With MACE-MPA-0 (machine-learned potential), we obtain for AlNiGe (110) (F4̄3m) (thickness t = 5.9 Å) a surface formation energy of 1.23 J/m2.
With r²SCAN, we obtain for Zn₅Au (010) (P2₁/m) (thickness t = 8.0 Å) a surface formation energy of 1.03 J/m2.
Calculations on the (11-20) surface of In3Al2P3Sb2 (R3m) (4.2 Å film) with PBEsol yield a surface formation energy of 0.47 J/m2.
Calculations on Y₂Ge₃ (001) (Immm) (thickness t = 8.3 Å) with BEEF-vdW (remark: doubtful: it includes the strain energy of another functional's geometry) yield a surface formation energy of 1.69 J/m2.
Calculations on PbRa₂TeO₆ (110) (Fm3̄m) (thickness t = 12.3 Å) with HISS (remark: doubtful: it includes the strain energy of another functional's geometry) yield a surface formation energy of 0.61 J/m2.
With r²SCAN+SOC, we obtain for the (11-20) surface of Ca3Mg4Y2 (P-3m1) (11.0 Å film) (remark: doubtful: it includes the strain energy of another functional's geometry) a surface formation energy of 0.76 J/m2.
With r²SCAN, we obtain for Al₅NiCo₂Ru₂ (010) (Amm2) (thickness t = 8.1 Å) a surface formation energy of 2.36 J/m2.
With MACE-MPA-0 (machine-learned potential), we obtain for the (110) surface of Co5Ga4Ge (P4/mmm) (8.0 Å film) a surface formation energy of 1.27 J/m2.
Calculations on the (010) surface of CuSnBiTe3 (P21/m) (8.5 Å film) with BEEF-vdW (remark: doubtful: it includes the strain energy of another functional's geometry) yield a surface formation energy of 0.21 J/m2.
With SCAN, we obtain for ordered AlAs₀.₆Sb₀.₄ (010) (Imm2) (thickness t = 10.4 Å) (remark: doubtful: it includes the strain energy of another functional's geometry) a surface formation energy of 0.71 J/m2.
With EAM (force field), we obtain for AlCu₅Pt₆ (010) (Cmmm) (thickness t = 5.9 Å) a surface formation energy of 2.47 J/m2.
With PBEsol, we obtain for the (10-10) surface of CuPd6AuSn4 (P-3m1) (7.8 Å film) a surface formation energy of 1.16 J/m2.
With PET-OMat-S (machine-learned potential), we obtain for GaInAuCa (110) (Cmc2₁) (thickness t = 4.2 Å) a surface formation energy of 0.74 J/m2.
With PET-MAD-S 1.6+D3(BJ) (machine-learned potential), we obtain for GaIn₅As₂Sb₄ (100) (C2) (thickness t = 20.1 Å) a surface formation energy of 0.57 J/m2.
Calculations on the (10-10) surface of Ta5Mo (P-3m1) (8.0 Å film) with EAM (force field) yield a surface formation energy of 2.46 J/m2.
With GAM, we obtain for Zn₂MgSrGe₂ (112̄0) (P3̄m1) (thickness t = 4.3 Å) (remark: doubtful: it includes the strain energy of another functional's geometry) a surface formation energy of 0.49 J/m2.